{"compound": "BaPAs", "space_group": "P21/m, monoclinic", "method": "PET-MAD-S 1.6 (machine-learned potential)", "wavenumber of the lowest-lying optical phonon at the Brillouin zone centre (negative if imaginary) [cm⁻¹]": 46.65}
{"compound": "Ta2ReS6", "space_group": "Cm, monoclinic", "method": "rVV10", "wavenumber of the lowest-lying optical phonon at the Brillouin zone centre (negative if imaginary) [cm⁻¹]": 115.6}
{"compound": "TiAu4", "space_group": "Pnma", "method": "EAM (force field)", "wavenumber of the lowest-lying optical phonon at the Brillouin zone centre (negative if imaginary) [cm⁻¹]": 26.45}
{"compound": "In2PAs", "space_group": "P-3m1", "method": "GFN1-xTB (tight binding)", "remark": "doubtful: it relaxed to a cell whose proportions differ from the given one's by over 8%", "wavenumber of the lowest-lying optical phonon at the Brillouin zone centre (negative if imaginary) [cm⁻¹]": 36.49}
{"compound": "FeCoPtNi", "space_group": "Pmmm, orthorhombic", "method": "EAM (force field)", "wavenumber of the lowest-lying optical phonon at the Brillouin zone centre (negative if imaginary) [cm⁻¹]": 146.7}
{"compound": "In2AsSb2P5", "space_group": "I-4m2, tetragonal", "method": "PET-OMat-S (machine-learned potential)", "remark": "doubtful: it relaxed to a cell whose proportions differ from the given one's by over 8%", "wavenumber of the lowest-lying optical phonon at the Brillouin zone centre (negative if imaginary) [cm⁻¹]": 21.91}
{"compound": "Sc2YS", "space_group": "R-3m, rhombohedral", "method": "DFT (PBEsol)", "wavenumber of the lowest-lying optical phonon at the Brillouin zone centre (negative if imaginary) [cm⁻¹]": 73.69}
{"compound": "LiNbCoAl", "space_group": "F-43m", "method": "PET-OMat-S (machine-learned potential)", "wavenumber of the lowest-lying optical phonon at the Brillouin zone centre (negative if imaginary) [cm⁻¹]": 223.8}
{"compound": "V3Mo13", "space_group": "Amm2, orthorhombic", "method": "PET-MAD-S 1.6 (machine-learned potential)", "wavenumber of the lowest-lying optical phonon at the Brillouin zone centre (negative if imaginary) [cm⁻¹]": 105.5}
{"compound": "C7H4I2Se", "space_group": "P21/m, monoclinic", "method": "r2SCAN+D3(BJ)-ATM", "wavenumber of the lowest-lying optical phonon at the Brillouin zone centre (negative if imaginary) [cm⁻¹]": 16.18}
{"compound": "distrontium iridium tetroxide", "space_group": "P2/m, monoclinic", "method": "DFT (PBEsol)", "wavenumber of the lowest-lying optical phonon at the Brillouin zone centre (negative if imaginary) [cm⁻¹]": 64.51}
{"compound": "ScCoC2", "space_group": "Amm2", "method": "r2SCAN meta-GGA", "wavenumber of the lowest-lying optical phonon at the Brillouin zone centre (negative if imaginary) [cm⁻¹]": 216.6}
{"compound": "Ti2Pd2Co2ZnAl", "space_group": "P-4m2, tetragonal", "method": "DFT (PBEsol)", "wavenumber of the lowest-lying optical phonon at the Brillouin zone centre (negative if imaginary) [cm⁻¹]": 104.8}
{"compound": "Tl4F3Br", "space_group": "Pmmm, orthorhombic", "method": "vdW-DF-cx", "wavenumber of the lowest-lying optical phonon at the Brillouin zone centre (negative if imaginary) [cm⁻¹]": -103.5}
{"compound": "Al2SSeTe", "space_group": "Cm, monoclinic", "method": "DFT (PBEsol)", "wavenumber of the lowest-lying optical phonon at the Brillouin zone centre (negative if imaginary) [cm⁻¹]": 51.17}
{"compound": "Cu4Pd3Sn3", "space_group": "P3m1, trigonal", "method": "MACE-MPA-0 (machine-learned potential)", "wavenumber of the lowest-lying optical phonon at the Brillouin zone centre (negative if imaginary) [cm⁻¹]": 38.51}
{"compound": "Sc5Co4Sn", "space_group": "P4/mmm, tetragonal", "method": "r2SCAN meta-GGA", "remark": "doubtful: it relaxed to a cell whose proportions differ from the given one's by over 8%", "wavenumber of the lowest-lying optical phonon at the Brillouin zone centre (negative if imaginary) [cm⁻¹]": 61.54}
{"compound": "Ti7Ni", "space_group": "I4/mmm, tetragonal", "method": "MEAM (force field)", "remark": "doubtful: it relaxed to a cell whose proportions differ from the given one's by over 8%", "wavenumber of the lowest-lying optical phonon at the Brillouin zone centre (negative if imaginary) [cm⁻¹]": 34.87}
{"compound": "Gd2PtAl4Si2", "space_group": "I4/mmm", "method": "PET-OMat-S (machine-learned potential)", "wavenumber of the lowest-lying optical phonon at the Brillouin zone centre (negative if imaginary) [cm⁻¹]": 77.30}
{"compound": "RbMgCuTe2", "space_group": "I-4m2, tetragonal", "method": "AM05", "wavenumber of the lowest-lying optical phonon at the Brillouin zone centre (negative if imaginary) [cm⁻¹]": 53.26}
{"compound": "silver perrhenate", "space_group": "I41cd, tetragonal", "method": "r2SCAN+D3(BJ)", "wavenumber of the lowest-lying optical phonon at the Brillouin zone centre (negative if imaginary) [cm⁻¹]": 20.02, "average electronic part of the relative permittivity": 3.715, "n_avg (long-wavelength limit, mean over directions)": 1.927, "birefringence Δn (ne − no)": 0.044}
{"compound": "Al2TaC2", "space_group": "C2/c, monoclinic", "method": "PET-OMat-S (machine-learned potential)", "wavenumber of the lowest-lying optical phonon at the Brillouin zone centre (negative if imaginary) [cm⁻¹]": 63.46}
{"compound": "C7H10O5", "space_group": "P21, monoclinic", "method": "rVV10", "wavenumber of the lowest-lying optical phonon at the Brillouin zone centre (negative if imaginary) [cm⁻¹]": 49.18}
{"compound": "InAlSb2", "space_group": "R3m, rhombohedral", "system": "+1% biaxial strain in the (0001) plane", "method": "PET-OMAD-S (machine-learned potential)", "wavenumber of the lowest-lying optical phonon at the Brillouin zone centre (negative if imaginary) [cm⁻¹]": 45.08}
{"compound": "TiCo2CuAl2", "space_group": "Amm2, orthorhombic", "method": "EAM (force field)", "remark": "doubtful: it relaxed to a cell whose proportions differ from the given one's by over 8%", "wavenumber of the lowest-lying optical phonon at the Brillouin zone centre (negative if imaginary) [cm⁻¹]": -85.17}
{"compound": "NaAlSi", "space_group": "P4/nmm, tetragonal", "method": "DFT (PBEsol)", "wavenumber of the lowest-lying optical phonon at the Brillouin zone centre (negative if imaginary) [cm⁻¹]": 107.8}
{"compound": "SrCaHf2O6", "space_group": "P4/mmm, tetragonal", "method": "SevenNet-0 (machine-learned potential)", "wavenumber of the lowest-lying optical phonon at the Brillouin zone centre (negative if imaginary) [cm⁻¹]": -129.5}
{"compound": "C16H12N2O8PtS4", "space_group": "P-1", "system": "at 4 GPa", "method": "r2SCAN+D3(BJ)", "wavenumber of the lowest-lying optical phonon at the Brillouin zone centre (negative if imaginary) [cm⁻¹]": 71.73}
{"compound": "Mg3La3Pt2Li", "space_group": "P-62m, hexagonal", "method": "PET-OMat-S (machine-learned potential)", "wavenumber of the lowest-lying optical phonon at the Brillouin zone centre (negative if imaginary) [cm⁻¹]": 61.73}
{"compound": "Cd6Zn2Se5Te3", "space_group": "P3m1, trigonal", "method": "PET-MAD-S 1.6 (machine-learned potential)", "wavenumber of the lowest-lying optical phonon at the Brillouin zone centre (negative if imaginary) [cm⁻¹]": 14.76}
{"compound": "HfSnPt2S8", "space_group": "P2/m", "method": "rVV10", "wavenumber of the lowest-lying optical phonon at the Brillouin zone centre (negative if imaginary) [cm⁻¹]": 29.49}
{"compound": "Ce4Pt3Au", "space_group": "Pmm2, orthorhombic", "method": "PET-OMat-S (machine-learned potential)", "wavenumber of the lowest-lying optical phonon at the Brillouin zone centre (negative if imaginary) [cm⁻¹]": 35.65}